Relaxed structures from a DFT study of Be on Si's site at the perfect 60° dislocation in Si (Fd-3m)

They can include metastable forms and reference structures, such as a clean host or a free molecule. Learned potentials proposed many of the starting structures, and made any amorphous part.

The defect in the dipole's cell (BeSi575), relaxed in r2SCAN:
576
Lattice="18.2425 -18.9558 -1.0481 21.6862 18.9558 0.6063 0 0 15.3992" pbc="T T T"
Si 23.827 -0.407 -0.182
Si 25.969 0.435 -0.206
Si 17.629 -2.759 -0.065
Si 19.819 -16.2 0.007
Si 22.105 -15.4 0.02
Si 20.055 -6.719 0.048
Si 22.267 -5.923 0.044
Si 15.476 -3.595 0.002
Si 22.109 -3.555 -0.034
Si 24.321 -2.747 -0.029
Si 15.469 -15.438 0.059
Si 15.633 -13.085 0.133
Si 22.275 -13.03 0.069
Si 17.839 -12.252 0.085
Si 24.548 -12.264 0.109
Si 17.892 -9.89 0.105
Si 24.599 -9.869 0.105
Si 20.103 -9.084 0.079
Si 13.5 -6.833 0.143
Si 26.851 -6.637 0.11
Si 15.643 -5.949 0.082
Si 29.071 -3.291 0.095
Si 11.299 -3.174 0.139
Si 13.539 -9.152 0.172
Si 26.855 -9.064 0.162
Si 29.106 -5.747 0.166
Si 11.339 -9.885 0.342
Si 31.529 -2.651 0.33
Si 10.893 -0.926 0.327
Si 32.221 -0.341 0.438
Si 9.129 -6.14 0.479
Si 38.795 -0.425 0.511
Si 34.494 0.387 0.51
Si 6.914 -6.785 0.604
Si 9.146 -3.855 0.589
Si 34.937 2.723 0.723
Si 4.995 -2.743 0.755
Si 30.791 3.832 0.885
Si 33.021 6.765 0.876
Si 5.436 -0.408 0.967
Si 7.71 0.315 1.036
Si 1.143 0.411 0.972
Si 30.807 6.117 1.002
Si 29.044 0.898 1.143
Si 8.4 2.625 1.132
Si 28.597 9.865 1.139
Si 28.639 3.146 1.339
Si 10.842 3.297 1.341
Si 10.841 5.75 1.294
Si 26.439 6.812 1.337
Si 13.083 9.063 1.31
Si 26.398 9.132 1.309
Si 24.302 13.068 1.348
Si 17.674 5.915 1.434
Si 24.294 5.933 1.401
Si 13.095 6.639 1.361
Si 19.887 6.71 1.434
Si 19.833 9.075 1.401
Si 15.339 9.868 1.373
Si 22.045 9.878 1.376
Si 22.094 12.24 1.395
Si 15.38 12.265 1.361
Si 17.658 13.022 1.411
Si 24.462 15.421 1.42
Si 15.623 2.728 1.496
Si 22.312 2.743 1.548
Si 17.833 3.548 1.517
Si 24.465 3.581 1.48
Si 17.835 15.392 1.46
Si 20.118 16.186 1.475
Si 13.976 -0.452 1.672
Si 20.54 -0.412 1.726
Si 27.18 -0.309 1.748
Si 16.116 0.391 1.661
Si 22.721 0.4 1.732
Si 18.749 -15.401 1.942
Si 18.755 -3.565 1.878
Si 25.549 -3.495 1.935
Si 14.376 -2.803 1.92
Si 20.942 -2.761 1.867
Si 16.513 -16.24 1.966
Si 18.928 -13.039 2.001
Si 21.167 -12.236 1.994
Si 21.223 -9.866 2.004
Si 16.796 -9.098 2.034
Si 23.461 -9.076 2.02
Si 16.74 -6.743 2.009
Si 23.427 -6.695 1.982
Si 18.926 -5.927 1.964
Si 25.663 -5.881 2.016
Si 12.363 -3.905 2.045
Si 27.8 -2.62 1.984
Si 14.572 -12.265 2.064
Si 14.611 -9.927 2.094
Si 27.974 -9.914 2.108
Si 30.222 -6.612 2.125
Si 12.436 -6.188 2.119
Si 32.515 -5.88 2.241
Si 10.236 -9.164 2.303
Si 32.63 -3.492 2.273
Si 34.981 -2.767 2.344
Si 31.166 0.698 2.261
Si 10.231 -6.864 2.366
Si 35.494 -0.434 2.435
Si 8.129 -2.947 2.547
Si 37.763 0.377 2.452
Si 5.866 -5.963 2.551
Si 5.943 -3.636 2.65
Si 33.946 3.608 2.663
Si 10.848 -0.893 2.773
Si 31.743 2.924 2.757
Si 34.052 5.938 2.774
Si 2.191 -0.396 2.898
Si 4.478 0.408 2.934
Si 8.57 -0.665 2.957
Si 4.952 2.746 2.993
Si 29.715 6.823 2.975
Si 29.697 9.126 3.037
Si 7.299 3.471 3.058
Si 7.421 5.862 3.092
Si 27.549 6.039 3.246
Si 9.71 6.607 3.196
Si 11.964 9.91 3.218
Si 25.309 9.933 3.226
Si 12.149 2.629 3.321
Si 14.284 5.879 3.307
Si 16.519 6.695 3.346
Si 23.19 6.728 3.322
Si 16.476 9.076 3.308
Si 23.134 9.083 3.296
Si 18.717 9.86 3.326
Si 18.768 12.231 3.334
Si 25.346 12.26 3.26
Si 21.01 13.029 3.33
Si 25.561 2.786 3.423
Si 14.398 3.497 3.386
Si 27.652 3.714 3.372
Si 21.005 5.916 3.366
Si 21.193 15.391 3.391
Si 23.436 16.221 3.372
Si 12.692 0.31 3.501
Si 18.993 2.748 3.465
Si 21.18 3.555 3.452
Si 17.221 -0.421 3.628
Si 19.387 0.4 3.622
Si 23.928 -0.394 3.681
Si 26.101 0.477 3.681
Si 15.484 -3.599 3.848
Si 22.113 -3.551 3.812
Si 17.633 -2.765 3.791
Si 24.334 -2.743 3.834
Si 19.817 -16.197 3.858
Si 15.456 -15.437 3.896
Si 22.1 -15.393 3.869
Si 22.272 -13.026 3.919
Si 17.837 -12.253 3.933
Si 20.103 -9.084 3.928
Si 20.055 -6.716 3.894
Si 15.642 -5.955 3.938
Si 22.27 -5.92 3.895
Si 11.221 -2.994 3.852
Si 15.627 -13.081 3.971
Si 24.546 -12.261 3.957
Si 17.891 -9.89 3.953
Si 24.595 -9.868 3.955
Si 26.852 -9.069 4.015
Si 13.513 -6.873 4.047
Si 26.841 -6.644 3.97
Si 29.094 -5.76 4.032
Si 29.072 -3.311 3.979
Si 13.543 -9.184 4.051
Si 11.336 -9.909 4.197
Si 31.501 -2.651 4.189
Si 32.051 -0.313 4.209
Si 9.138 -6.095 4.317
Si 34.396 0.4 4.325
Si 6.924 -6.758 4.446
Si 9.138 -3.797 4.414
Si 38.802 -0.431 4.366
Si 5.02 -2.745 4.621
Si 34.914 2.726 4.558
Si 33.011 6.738 4.734
Si 1.13 0.417 4.815
Si 30.797 3.774 4.764
Si 5.537 -0.419 4.857
Si 30.797 6.072 4.865
Si 7.881 0.295 4.974
Si 8.433 2.631 4.992
Si 28.6 9.889 4.983
Si 10.847 5.755 5.15
Si 26.426 6.853 5.134
Si 26.394 9.164 5.13
Si 10.858 3.304 5.2
Si 24.295 5.939 5.243
Si 13.098 6.642 5.212
Si 13.084 9.068 5.166
Si 15.341 9.864 5.226
Si 22.046 9.877 5.228
Si 22.097 12.24 5.248
Si 15.384 12.258 5.225
Si 24.308 13.064 5.209
Si 15.612 2.726 5.344
Si 28.716 2.967 5.331
Si 24.456 3.585 5.334
Si 17.671 5.911 5.286
Si 19.886 6.706 5.287
Si 19.833 9.073 5.253
Si 17.661 13.016 5.262
Si 17.83 15.384 5.313
Si 24.479 15.42 5.282
Si 20.115 16.183 5.322
Si 22.305 2.748 5.39
Si 17.829 3.542 5.369
Si 13.844 -0.498 5.495
Si 16.013 0.378 5.497
Si 20.551 -0.413 5.556
Si 22.72 0.404 5.551
Si 18.759 -3.568 5.728
Si 20.945 -2.762 5.715
Si 27.241 -0.332 5.681
Si 16.499 -16.237 5.81
Si 18.742 -15.404 5.791
Si 21.164 -12.239 5.846
Si 23.423 -6.699 5.836
Si 18.934 -5.929 5.816
Si 12.29 -3.737 5.808
Si 25.544 -3.503 5.798
Si 14.377 -2.807 5.759
Si 18.924 -13.042 5.851
Si 14.589 -12.278 5.92
Si 21.22 -9.869 5.856
Si 16.802 -9.096 5.885
Si 23.459 -9.08 5.873
Si 16.749 -6.74 5.86
Si 12.388 -6.062 5.935
Si 25.659 -5.887 5.88
Si 27.8 -2.648 5.869
Si 14.629 -9.951 5.954
Si 27.975 -9.909 5.963
Si 30.219 -6.604 5.997
Si 10.239 -9.146 6.144
Si 32.512 -5.869 6.093
Si 32.626 -3.477 6.137
Si 10.222 -6.844 6.205
Si 34.977 -2.762 6.191
Si 31.364 0.64 6.229
Si 35.454 -0.423 6.251
Si 37.742 0.38 6.284
Si 5.883 -5.958 6.406
Si 8.19 -2.948 6.422
Si 29.086 0.868 6.418
Si 5.987 -3.628 6.514
Si 33.99 3.616 6.528
Si 31.804 2.923 6.634
Si 34.069 5.943 6.63
Si 2.171 -0.392 6.727
Si 4.439 0.42 6.744
Si 4.951 2.752 6.835
Si 29.707 6.843 6.816
Si 8.77 -0.722 6.915
Si 7.298 3.486 6.899
Si 7.419 5.872 6.938
Si 29.7 9.143 6.878
Si 9.709 6.613 7.046
Si 27.577 3.882 7.138
Si 27.501 6.164 7.063
Si 23.14 9.083 7.147
Si 11.964 9.915 7.074
Si 25.326 9.909 7.087
Si 25.363 12.247 7.116
Si 12.152 2.598 7.181
Si 14.395 3.486 7.238
Si 14.281 5.871 7.158
Si 21.013 5.914 7.217
Si 16.515 6.69 7.198
Si 23.2 6.728 7.173
Si 16.474 9.072 7.162
Si 18.714 9.858 7.176
Si 18.765 12.228 7.187
Si 21.006 13.026 7.179
Si 21.186 15.388 7.237
Si 23.422 16.225 7.212
Si 18.998 2.747 7.314
Si 25.559 2.781 7.26
Si 21.187 3.552 7.305
Si 17.222 -0.416 7.445
Si 12.754 0.284 7.424
Si 23.824 -0.408 7.516
Si 19.402 0.399 7.454
Si 25.966 0.437 7.516
Si 17.629 -2.759 7.635
Si 19.819 -16.2 7.707
Si 22.104 -15.4 7.719
Si 20.055 -6.719 7.748
Si 15.476 -3.595 7.702
Si 22.107 -3.555 7.66
Si 24.318 -2.746 7.693
Si 15.469 -15.438 7.76
Si 15.633 -13.086 7.833
Si 22.274 -13.031 7.77
Si 17.839 -12.252 7.786
Si 24.548 -12.264 7.811
Si 17.892 -9.891 7.805
Si 24.598 -9.869 7.809
Si 20.103 -9.084 7.78
Si 13.5 -6.833 7.843
Si 26.848 -6.637 7.831
Si 15.643 -5.949 7.782
Si 22.267 -5.923 7.75
Si 11.299 -3.174 7.839
Si 13.539 -9.152 7.872
Si 26.854 -9.064 7.871
Si 29.101 -5.746 7.907
Si 29.056 -3.288 7.88
Si 11.339 -9.886 8.042
Si 10.894 -0.926 8.028
Si 31.521 -2.653 8.073
Si 9.129 -6.14 8.179
Si 38.794 -0.425 8.21
Si 32.217 -0.343 8.153
Si 34.491 0.386 8.22
Si 6.914 -6.785 8.304
Si 9.146 -3.855 8.29
Si 34.937 2.722 8.426
Si 4.995 -2.744 8.454
Si 30.79 3.83 8.591
Si 33.021 6.764 8.576
Si 5.436 -0.408 8.666
Si 7.71 0.315 8.736
Si 1.143 0.411 8.669
Si 30.806 6.115 8.703
Si 8.4 2.624 8.832
Si 28.597 9.865 8.839
Si 29.033 0.887 8.868
Si 28.638 3.139 9.043
Si 10.842 3.296 9.04
Si 10.841 5.749 8.996
Si 26.439 6.814 9.039
Si 13.083 9.062 9.018
Si 26.397 9.133 9.009
Si 24.302 13.068 9.047
Si 17.674 5.914 9.134
Si 24.295 5.93 9.1
Si 13.095 6.638 9.058
Si 19.888 6.709 9.133
Si 19.833 9.075 9.102
Si 15.338 9.868 9.075
Si 22.045 9.877 9.076
Si 22.095 12.239 9.095
Si 15.378 12.266 9.083
Si 17.657 13.022 9.112
Si 24.462 15.421 9.119
Si 15.623 2.728 9.196
Si 22.314 2.742 9.247
Si 17.834 3.547 9.217
Si 24.469 3.577 9.183
Si 17.833 15.392 9.164
Si 20.118 16.186 9.17
Si 13.977 -0.452 9.372
Si 20.543 -0.412 9.426
Si 27.173 -0.349 9.446
Si 16.117 0.391 9.362
Si 22.725 0.399 9.436
Si 18.75 -15.401 9.641
Si 18.758 -3.564 9.576
Si 25.578 -3.474 9.633
Si 14.377 -2.803 9.62
Si 20.947 -2.761 9.567
Si 16.514 -16.241 9.666
Si 18.929 -13.039 9.701
Si 21.167 -12.235 9.695
Si 21.225 -9.865 9.705
Si 16.796 -9.098 9.734
Si 23.462 -9.072 9.724
Si 16.741 -6.742 9.709
Si 23.437 -6.69 9.686
Si 18.927 -5.927 9.665
Si 25.669 -5.867 9.737
Si 12.363 -3.905 9.745
Si 14.571 -12.265 9.764
Si 14.612 -9.927 9.794
Si 27.977 -9.913 9.815
Si 12.436 -6.187 9.819
Si 27.821 -2.624 9.81
Si 30.205 -6.61 9.878
Si 32.5 -5.865 9.949
Si 10.236 -9.164 10.003
Si 32.626 -3.474 10.029
Si 34.975 -2.769 10.042
Si 31.162 0.683 9.985
Si 10.231 -6.864 10.066
Si 35.498 -0.437 10.142
Si 8.128 -2.947 10.248
Si 37.763 0.376 10.151
Si 5.866 -5.963 10.251
Si 5.942 -3.636 10.35
Si 33.945 3.606 10.366
Si 10.848 -0.893 10.473
Si 31.743 2.913 10.458
Si 34.052 5.936 10.474
Si 2.19 -0.396 10.597
Si 4.477 0.408 10.633
Si 8.57 -0.665 10.657
Si 4.952 2.745 10.693
Si 29.715 6.823 10.675
Si 29.697 9.125 10.737
Si 7.298 3.471 10.758
Si 7.421 5.862 10.793
Si 27.549 6.038 10.946
Si 9.709 6.608 10.897
Si 11.965 9.918 10.918
Si 25.308 9.933 10.926
Si 12.149 2.629 11.021
Si 14.283 5.88 11.006
Si 16.519 6.695 11.046
Si 23.191 6.726 11.022
Si 16.476 9.076 11.01
Si 23.134 9.082 10.996
Si 18.716 9.861 11.025
Si 18.768 12.232 11.035
Si 25.345 12.261 10.96
Si 21.01 13.029 11.029
Si 25.562 2.776 11.125
Si 14.398 3.498 11.084
Si 27.65 3.713 11.073
Si 21.005 5.915 11.066
Si 21.191 15.392 11.088
Si 23.435 16.221 11.07
Si 12.692 0.311 11.2
Si 18.995 2.747 11.165
Si 21.182 3.555 11.151
Si 17.223 -0.42 11.329
Si 19.39 0.399 11.322
Si 23.937 -0.397 11.381
Si 26.112 0.47 11.382
Si 15.487 -3.599 11.547
Si 22.123 -3.546 11.513
Si 17.637 -2.764 11.491
Si 24.345 -2.747 11.535
Si 19.818 -16.198 11.558
Si 15.458 -15.434 11.596
Si 22.099 -15.394 11.568
Si 22.272 -13.028 11.618
Si 17.839 -12.252 11.633
Si 20.105 -9.082 11.628
Si 20.058 -6.714 11.594
Si 15.643 -5.955 11.638
Si 22.273 -5.917 11.595
Si 11.221 -2.994 11.552
Si 15.629 -13.08 11.671
Si 24.544 -12.261 11.657
Si 17.892 -9.889 11.653
Si 24.6 -9.87 11.655
Si 26.848 -9.056 11.715
Si 13.513 -6.873 11.747
Si 26.888 -6.634 11.67
Si 29.093 -5.634 11.732
Be 29.083 -3.302 11.674
Si 13.543 -9.184 11.75
Si 11.336 -9.91 11.897
Si 31.4 -2.662 11.901
Si 32.075 -0.364 11.913
Si 9.138 -6.095 12.016
Si 34.393 0.405 12.026
Si 6.924 -6.758 12.146
Si 9.138 -3.797 12.114
Si 38.804 -0.431 12.065
Si 5.018 -2.745 12.321
Si 34.921 2.724 12.258
Si 33.011 6.738 12.433
Si 1.13 0.416 12.515
Si 30.798 3.772 12.461
Si 5.536 -0.419 12.556
Si 30.797 6.069 12.564
Si 7.88 0.295 12.673
Si 8.433 2.631 12.692
Si 28.6 9.889 12.683
Si 10.847 5.754 12.849
Si 26.426 6.853 12.833
Si 26.393 9.165 12.83
Si 10.858 3.305 12.899
Si 24.295 5.938 12.943
Si 13.098 6.644 12.911
Si 13.082 9.068 12.865
Si 15.338 9.868 12.925
Si 22.046 9.878 12.927
Si 22.096 12.241 12.947
Si 15.38 12.262 12.924
Si 24.307 13.064 12.908
Si 15.612 2.727 13.043
Si 28.717 2.958 13.028
Si 24.457 3.582 13.032
Si 17.67 5.911 12.986
Si 19.886 6.706 12.986
Si 19.832 9.074 12.953
Si 17.657 13.018 12.961
Si 17.832 15.386 13.012
Si 24.477 15.42 12.982
Si 20.115 16.183 13.021
Si 22.305 2.747 13.09
Si 17.83 3.542 13.068
Si 13.844 -0.498 13.195
Si 16.013 0.379 13.197
Si 22.724 0.404 13.248
Si 20.555 -0.413 13.257
Si 18.763 -3.567 13.429
Si 20.95 -2.762 13.414
Si 27.851 -2.682 13.435
Si 27.241 -0.376 13.381
Si 16.501 -16.237 13.508
Si 18.743 -15.404 13.491
Si 21.164 -12.238 13.545
Si 23.433 -6.695 13.533
Si 18.935 -5.928 13.515
Si 12.291 -3.737 13.507
Si 25.582 -3.484 13.498
Si 14.379 -2.807 13.458
Si 18.924 -13.042 13.551
Si 14.589 -12.278 13.619
Si 21.222 -9.868 13.555
Si 16.802 -9.095 13.584
Si 23.46 -9.077 13.569
Si 16.749 -6.739 13.559
Si 30.208 -6.601 13.642
Si 12.388 -6.062 13.635
Si 25.667 -5.875 13.559
Si 14.629 -9.951 13.654
Si 27.978 -9.907 13.655
Si 10.239 -9.146 13.843
Si 32.501 -5.856 13.785
Si 32.636 -3.459 13.785
Si 10.222 -6.844 13.905
Si 34.978 -2.763 13.892
Si 35.461 -0.425 13.944
Si 31.369 0.634 13.908
Si 37.745 0.38 13.984
Si 5.883 -5.958 14.106
Si 8.189 -2.947 14.121
Si 29.084 0.85 14.095
Si 5.986 -3.628 14.214
Si 33.988 3.616 14.224
Si 31.804 2.915 14.33
Si 34.069 5.942 14.329
Si 2.17 -0.392 14.428
Si 4.438 0.419 14.444
Si 4.951 2.751 14.534
Si 29.707 6.843 14.514
Si 8.77 -0.722 14.614
Si 7.298 3.486 14.598
Si 7.42 5.872 14.636
Si 29.7 9.143 14.577
Si 9.709 6.616 14.744
Si 27.577 3.879 14.831
Si 27.502 6.162 14.76
Si 23.14 9.084 14.846
Si 11.966 9.925 14.772
Si 25.325 9.909 14.786
Si 25.363 12.248 14.815
Si 12.152 2.598 14.88
Si 14.394 3.488 14.938
Si 14.28 5.873 14.858
Si 21.013 5.914 14.917
Si 16.515 6.691 14.897
Si 23.199 6.728 14.872
Si 16.474 9.072 14.858
Si 18.713 9.859 14.875
Si 18.765 12.229 14.884
Si 21.005 13.027 14.879
Si 21.184 15.389 14.937
Si 23.421 16.225 14.913
Si 18.997 2.748 15.014
Si 25.558 2.782 14.963
Si 21.186 3.552 15.004
Si 17.221 -0.416 15.144
Si 12.754 0.285 15.123
Si 19.401 0.399 15.153
